Simulation summary

When Ti2Co2Cd [#127] is calculated with GGA-PBE, the formation energy per atom is -0.24 eV per atom.

We ran r²SCAN on Ca4PSbO [Amm2] (Amm2 order with 67% unlike pairs) (remark: doubtful: it includes the strain energy of another functional's geometry) and found that its formation energy per atom is -1.86 eV per atom.